{"formula": "Ir3Si", "sg": "I4/mcm", "case": "Al substituting for Ir (13-fold site), 1 in 24", "xc": "DFT (PBEsol)", "density of states within about 0.4 eV of the Fermi level [states/eV per atom]": 0.543}
{"formula": "orthorhombic Sr2Pt5Ag5", "sg": "Pmmm, No. 47", "xc": "HISS", "density of states within about 0.4 eV of the Fermi level [states/eV per atom]": 0.255}